Calculated properties

At the DFT-r2SCAN level, MgLaNi2Ga2 (P-3m1) shows a volume of 18.0 Å³ per atom.
At the DFT-r2SCAN level, ReAlGe (rhenium aluminum germanide) (P4/nmm) shows an energy of formation of -0.25 eV per atom.
According to HISS, the La-Ga-Al-Sn compound La2GaAl2Sn (Amm2) has a theoretical band gap of 0.00 eV.
According to optB88-vdW, the Pd-Au-Al compound Pd2AuAl3 (P4/mmm) has an energy of formation of -0.67 eV per atom.